Simulation summary

Compound; Space group; System; Theory; Band gap of the bands used, in HSE06 with spin-orbit coupling [eV]
La3InAl2H18 (lanthanum indium aluminum hydride); No. 147; temperature: 300, bands: hse06, carriers: holes, doping: 19; r2SCAN's bands fitted to HSE06's (with spin-orbit coupling); 3.13
Mg2GeO4; Fd-3m; temperature: 300, bands: hse06, carriers: electrons, doping: 19; r2SCAN's bands fitted to HSE06's (with spin-orbit coupling); 5.24